Calculated properties

1. amorphous Ta2O5 with 4.7 OH per nm², tetrakis(ethylmethylamido)hafnium adsorbed, 1.27 nm² cell: HSE06-D3(BJ)//r²SCAN+rVV10 (remark: not checked against measurements; crowded by its periodic images; one patch of a glass that a learned potential made; the slab has a lower form) molecular adsorption energy (negative if bound) -2.26 eV
2. aqueous [TiO(NO3)(OH)(H2O)3], octahedral, singlet, ligand bound by 1 O; ligand, in any protonation state: nitrate: B3LYP-D4/C-PCM with 12 explicit outer waters mean bond length from Ti to the ligand's O 2.233 Å, mean bond length from Ti to oxo 1.652 Å, mean bond length from Ti to hydroxide 1.860 Å, mean bond length from Ti to water 2.221 Å, number of hydrogen bonds donated to the outer waters 6, number of hydrogen bonds accepted from the outer waters 5